copper (Cu) (Fm-3m), free-standing (111) slab, 1.86 nm thick,, 9 atomic planes, ordered array of 9 O adatoms per nm² on the upper surface, at 300 K, current flow in the [1-21] direction / RPBE on rescaled r2SCAN geometries (remark: not checked against measurements; functionals differ widely on its moments) / ballistic conductance per unit width 21.3 G₀/nm / specific ballistic conductance Gb/A 0.863 ×10¹⁵ S/m² / (G_bal/A)/(G_bal/A)_bulk 0.804 / conductivity normalised by its bulk value at the same constant τ 0.590 / ballistic conductance relative to the clean film along the same crystal direction 0.822
cobalt metal (Co) (Fm-3m), isolated [111] nanowire with a diameter of 0.56 nm, made, 14-atom repeat unit / RPBE on rescaled PBEsol geometries (remark: not checked against measurements) / energy per atom relative to the bulk crystal at 0 K 1.153 eV/atom / excess energy per unit nominal surface area at 0 K 2.35 J m⁻²
substitutional Cu on the Rh site 0.5 Å below the Si-terminated (011) surface of MnP-type RhSi, axes chosen so that b < a < c / BEEF-vdW on rescaled rev-vdW-DF2 geometries (remark: the same calculation in rev-vdW-DF2 missed its lab check on pure metals) / reaction energy ΔE for host + Cu(s) → Cu-substituted host + Rh(s) 1.27 eV / seg. energy (ref. like site at depth 3.3 Å, negative favors this site) -0.26 eV
Y-doped antipolar orthorhombic Pbca ZrO2 with 6.25% Y on the cation sites and 1.56% charge-compensating O vacancies on the O sites, on a (111) polar-phase template at -2% epitaxial strain, in its own energetically favored orientation, one Zr30Y2O63 quasirandom configuration / r2SCAN (remark: not checked against measurements) / ΔE relative to the polar Pca2_1 film -6.5 meV per formula unit
reduced-density amorphous InGaZnO4 (ρ = 4.75 g cm⁻³), O atom (bonded to 2 In and 1 Zn; 2.77 Å from the defect) at an O vacancy holding two H (charge 0; as two H on metals; the missing O was bonded to 2 In and 1 Ga; nearest metals Ga at 1.7 Å, In at 2.0 Å, In at 2.4 Å, Ga at 3.3 Å and Zn at 3.8 Å) / HSE06 on r2SCAN geometries (remark: such values missed their lab check; a learned potential made the glass) / ¹⁷O C_Q 4.60 MHz
isolated neutral Na–Au atom pair, lowest electronic state obtained, classical binary collision, repulsive part of the potential only, energy in the centre-of-mass frame / scalar-relativistic ωB97M-V (remark: not checked against measurements) / transport cross section at 100 eV 3.80 Å² / transport cross section at 300 eV 2.28 Å² / transport cross section at 1000 eV 1.17 Å² / transport cross section at 3000 eV 0.584 Å²
TiN(001)/amorphous Al2O3/TiN(001) with an excess of 5.2 O atoms nm⁻², Al atom (bonded to 4 O at 1.76 to 1.87 Å; bonded to the added O; 3.2 Å into the amorphous Al2O3 from the electrode's outer plane) at interstitial O (2.1 Å into the amorphous Al2O3 from the electrode's outer plane) in a stack / LAK ΔSCF on r2SCAN geometries (remark: atoms' shifts narrowly missed their lab check; one small model of the interface; the stack has a lower, rebuilt form; includes a wider rearrangement of the stack; atoms move off their sites; the oxide's binding energies are probably too high) / Al 2p core-level binding energy referenced to EF and calibrated against one experimental peak 74.70 eV
isolated neutral Na–Al atom pair, head-on approach along the lowest potential curve found, at the stated c.m. energy / scalar-relativistic Hartree-Fock (remark: not checked against measurements) / classical turning point at 1000 eV 0.3452 angstrom / classical turning point at 3000 eV 0.2111 angstrom
TiN(001)/amorphous HfO2/TiN(001) with an excess of 5.2 O atoms nm⁻², O atom (bonded to 1 Ti at 1.74 Å and 1 Hf at 2.12 Å with an angle of 151°; 1.7 Å from the defect's centre; 1.9 Å into the amorphous HfO2 from the electrode's outer plane) at a Ti vacancy (in the electrode's outer plane) in a stack / PBEsol ΔSCF on r2SCAN geometries (remark: atoms' shifts narrowly missed their lab check; one small model of the interface; the stack has a lower, rebuilt form; atoms move off their sites; the oxide's binding energies are probably too high) / O 1s core-level binding energy referenced to EF and calibrated against one experimental peak 529.46 eV
Mn interstitial impurity inside a free-standing trigonal-prismatic (2H) WS2 monolayer / r2SCAN+rVV10 + SOC (remark: the same atoms are lower as another defect; such values missed their lab check) / (-1/-2) thermodynamic transition level above the valence band edge 2.32 eV / (-1/-2) thermodynamic transition level below the conduction band edge -0.61 eV / absolute (-1/-2) transition level (vacuum level = 0) -3.40 eV
Co(CH3CH(CH2)NC(CH3)NCH(CH3)CH3)(iPr-amd) adsorbed on Co/Si-terminated CoSi(100), iPr-amd: N,N'-diisopropylacetamidinate / rev-vdW-DF2 / maximum C-C bond length within the adsorbate 1.55 angstrom / maximum C-N bond length within the adsorbate 1.52 angstrom / maximum Co-N bond length within the adsorbate 1.97 angstrom
orthorhombic Hf0.5Zr0.5O2 (Pbcn, nonpolar) doped with 6.25 cation% Ga and 3.12 anion% F, fully relaxed Hf15Zr15Ga2O62F2 supercell, one special quasi-random structure / PBEsol (remark: not checked against measurements) / energy relative to the polar orthorhombic Pca2_1 phase 71.5 meV per formula unit
amorphous InGaZnO_x (In/Ga/Zn molar ratio 2/1/3), O atom (bonded to 2 In and 2 Zn; 3.13 Å from the defect) at interstitial H (charge +1; as a hydroxyl; nearest metals Zn at 2.5 Å, Zn at 2.5 Å, In at 2.7 Å, Zn at 2.7 Å and In at 3.0 Å) / LAK on r2SCAN geometries (remark: such values missed their lab check; a learned potential made the glass; the sign means little, as η is near 1) / ¹⁷O C_Q 1.10 MHz
amorphous InGaZnO_x (In/Ga/Zn molar ratio 1/3/6), H atom (of a hydroxyl; nearest O at 1.020 and 1.54 Å; its O has Zn at 1.94 Å (which has 4 O), Zn at 2.03 Å (5 O), Zn at 2.07 Å (4 O)) at interstitial H (charge +1; as a hydroxyl; nearest metals Zn at 2.2 Å, Zn at 2.4 Å, Zn at 2.4 Å, Ga at 2.6 Å and Zn at 2.8 Å) / r2SCAN (remark: such values missed their lab check, which had only other elements; a learned potential made the glass; includes a lasting rearrangement of the glass) / ²H quadrupole coupling constant C_Q 0.150 MHz / quadrupolar asymmetry 0.06
the reaction TiBr4* + AlH2* → AlH2Br* + TiBr3* on Al-terminated Al3Ti(110) / harmonic transition-state theory on r2SCAN+rVV10//rev-vdW-DF2 (remark: the same calculation in rev-vdW-DF2 missed its lab check on barriers; may include the slab's own magnetism; the program warned about an electronic state) / log10(kf/s⁻¹) at 200 °C, per site at unit coverages 10.8 / log10(kf/s⁻¹) at 300 °C, per site at unit coverages 11.2 / log10(kf/s⁻¹) at 400 °C, per site at unit coverages 11.4 / log10 of the reverse rate constant in s⁻¹ at 300 °C, per site at unit coverages 9.5
oxygen vacancy (V_O) close to the interface between amorphous SiO2 and amorphous InGaZnO4, a-InGaZnO4 side, 0.8 Å from interface 1, local coordination 1 Ga + 1 In + 1 Si / HSE06 (remark: one site in one model; this method missed its lab check) / isotropic HFCC (29Si) of the atom with the largest spin population, charge state +1 -808.3 MHz
ordered Hf0.5Zr0.5O2 (P-1), interstitial P atom (P(i)), ordered phase of the alloy / G₀W₀@r2SCAN + r2SCAN relaxation energies (remark: a lower state may be missing; an unsure finite-size correction; the host's gap may be too narrow; not converged with the cell's size; not checked against measurements) / (+5/+3) thermodynamic transition level above the valence band edge 1.83 eV
dissociation of gaseous ZnCl2(OH2)⁺ into ZnCl(OH2) and Cl⁺ / ωB97M-V//ωB97X-D3(BJ) (remark: not checked against measurements) / dissociation energy at 0 K 7.17 eV
indium monophosphide (InP) (F-43m), [111] tensile deformation with full transverse and shear relaxation / HSE06 on r2SCAN geometries (remark: on a coarse k-mesh that may miss the band edges) / band gap at the r2SCAN maximum stress 0.19 eV
amorphous SiO2 with 4.1 OH per nm², carrying the product of O-H* + Ru(C6H6)(chd) → O-Ru(C6H6)(chd·H)*, reaction Ru(C6H6)(chd·H)* + H2 → RuH(C6H6)* + chd·H2, surface cell area 1.45 nm², p = 10 Pa / transition-state theory on r2SCAN+rVV10 (remark: not checked against measurements; a lower path may exist; one patch of a glass that a learned potential made; the precursor's own reaction is doubtful; the reference surface relaxed to a lower form; the slab has a lower form) / log10 of the net turnover frequency in s⁻¹ at 150 °C, neglecting competing reactions -9.3 / log10 of the net turnover frequency in s⁻¹ at 250 °C, neglecting competing reactions -6.6 / log10 of the net turnover frequency in s⁻¹ at 350 °C, neglecting competing reactions -4.8 / log10 of the net turnover frequency in s⁻¹ at 450 °C, neglecting competing reactions -3.4
cadmium monosulfide (CdS) (P6_3mc), I1 stacking fault on (0001) / PBEsol on r2SCAN geometries / −eΔφ across the fault, going toward the cation face (φ = electrostatic potential) -0.035 eV
an interstitial O2 molecule in amorphous Ga2O3, at a site beside a void where it rests at charge 0 as a triplet O2 molecule, with O bonded to no metal, and O bonded to no metal / HSE06 (remark: a learned potential made the glass; not checked against measurements, and a related check on crystals missed; one site in one model) / (0/-2) thermodynamic transition level below the conduction band edge 1.04 eV / (0/-1) thermodynamic transition level below the conduction band edge 1.05 eV / (-1/-2) thermodynamic transition level below the conduction band edge 1.04 eV
antipolar orthorhombic HfO2 (space group Pbca) in which lanthanum and cerium substitute for 12.5% and 6.25% of the cations, respectively, and 3.12% of the oxygen sites are left empty to compensate, fully relaxed Hf26La4Ce2O62 supercell, one special quasi-random structure / HSE06 on r2SCAN+rVV10 geometries (remark: not checked against measurements; the polar phase is strongly distorted) / energy relative to the polar orthorhombic Pca2_1 phase 9.1 meV per formula unit
indium- and lanthanum-codoped wurtzite AlN, with 12.5% and 12.5% of cation sites occupied, respectively, zero stress, one Al36In6La6N48 special quasirandom structure (SQS), single-domain / LDA (remark: not checked against measurements) / C11 285 GPa / C12 131 GPa / C13 110 GPa / C33 286 GPa / C44 76 GPa
bare TiN(100), reaction Mo(PhEt)2 → Mo(PhEt)* + PhEt* (Mo(PhEt)2 = bis(ethylbenzene)molybdenum) at a full inhibitor layer of butylphosphonic acid (bound by BuPO3H2 → PC4H10O3* + ½ H2; 5.6 per nm²), 1.78 nm² cell, gas at 10 Pa / transition-state theory on optB88-vdW//r2SCAN+rVV10 (remark: not checked against measurements; a surface atom is drawn up, over an unknown barrier; from a constrained structure, not a true saddle; its electronic state is in doubt; the final products' energy is unknown; the inhibitors move aside, over an unknown barrier; with estimated vibrations) / log10 of the net turnover frequency in s⁻¹ at 150 °C, neglecting competing reactions -123.8 / log10 of the net turnover frequency in s⁻¹ at 250 °C, neglecting competing reactions -100.5 / log10 of the net turnover frequency in s⁻¹ at 350 °C, neglecting competing reactions -84.6
gas-phase reaction Se(OEt)2 → Se(OH)(OEt) + C2H4 / transition-state theory on CCSD(T)//PBE0-D3(BJ) (remark: not checked against measurements) / log10 of the high-pressure-limit unimolecular rate constant k∞ in s⁻¹ at 200 °C -13.6 / log10 of the high-pressure-limit unimolecular rate constant k∞ in s⁻¹ at 300 °C -8.8 / log10 of the high-pressure-limit unimolecular rate constant k∞ in s⁻¹ at 400 °C -5.4
gas-phase reaction Sc(Me-amd)3 → Sc(CH3NC(CH3)NCH2)(Me-amd) + HMe-amd, HMe-amd: N,N'-dimethylacetamidine, Me-amd: N,N'-dimethylacetamidinate / optB88-vdW//PBE0-D3(BJ) (remark: not checked against measurements) / molar enthalpy of reaction at 298 K 281.0 kJ/mol
Sn-doped 4H-SiC (P6₃mc, 1.56% of Si sites substituted, 7.6×10²⁰ cm⁻³), ordered array of neutral impurities on hexagonal (h) sites, 4 nearest-neighbor C, pure host's r2SCAN lattice, local symmetry 3m, spin-orbit coupling neglected / HSE06 on r2SCAN geometries (remark: not checked against measurements; another form is close in energy, and other methods may prefer it) / shift of the valence band maximum on doping, referenced to the host atomic cores 0.008 eV / spectral weight retained by the valence band edge 96 % / Sn character at the top of the valence band 1.5 % / ΔEC on doping (host-core aligned) 0.004 eV / conduction-band-edge spectral weight after doping 96 % / atom-projected weight of Sn at the conduction band edge EC 1.4 %
W (110), bare, reaction HfCp(NMe2)3 → C11H22HfN3* + H* (by C-H scission; HfCp(NMe2)3 = (cyclopentadienyl)tris(dimethylamido)hafnium) at a full inhibitor layer of isopropanol (bound by iPrOH → C3H7O* + ½ H2; 4.0 per nm²), less one molecule per cell,, surface cell area 1.48 nm², p = 10 Pa / transition-state theory on r2SCAN+rVV10 (remark: not checked against measurements; a structure isn't fully relaxed; an unconfirmed saddle; with estimated vibrations) / log10 kr (reverse reaction, kr in s⁻¹) at 250 °C 6.8
N2H4 adsorbate on an unpassivated Si0.5Ge0.5(100) substrate, p(2×2) buckled-dimer reconstruction, adsorbed as the whole molecule, 0.82 per square nanometre / ωB97M-V//r2SCAN+rVV10 (remark: the same calculation in r2SCAN+rVV10 missed its lab check; one random arrangement of the alloy) / adsorption energy, negative when adsorption is favourable -1.87 eV
[Hf(C3H4O3)(OH)2(H2O)3] (solvent: water), pentagonal bipyramidal, singlet, ligand bound by 1 alcohol O and 1 carboxyl O; ligand, in any protonation state: L-lactate / B3LYP-D4/C-PCM with no outer waters / bond length from Hf to the ligand's alcohol O 2.072 Å / hafnium–carboxyl oxygen bond length 2.200 angstrom / smallest Hf–O bond length to a hydroxido ligand 2.011 angstrom / greatest hafnium–oxygen distance to coordinated OH⁻ 2.069 angstrom / distance from Hf to the nearest coordinated water oxygen 2.311 angstrom / d_max(Hf–OH2) 2.331 angstrom
Heusler Cu2HfAl (Fm-3m) / r2SCAN + SOC + Boltzmann transport (remark: the same calculation in r2SCAN missed its lab check) / electron mean free path λ at 295 K, from the ρλ product and the phonon-limited resistivity 9.01 nm / current-weighted average mean free path of electrons at 295 K 9.14 nm